Simulation summary

[derived from Boltzmann transport at a constant relaxation time (r²SCAN's bands fitted to HSE06's, with spin-orbit coupling), and from Boltzmann transport with scattering in proportion to the density of states (r²SCAN's bands fitted to HSE06's, with spin-orbit coupling)] Al2Si5As2 in P3m1: S (undoped, T = 300 K, consensus of the CRTA and DOS scattering models) = -203 uV/K
[derived from Boltzmann transport at a constant relaxation time (r²SCAN's bands fitted to HSE06's, with spin-orbit coupling), and from Boltzmann transport with scattering in proportion to the density of states (r²SCAN's bands fitted to HSE06's, with spin-orbit coupling)] HfMoTe2Se2 in P-3m1, temperature: 300, bands: hse06: S (undoped, T = 300 K, consensus of the CRTA and DOS scattering models) = -88 uV/K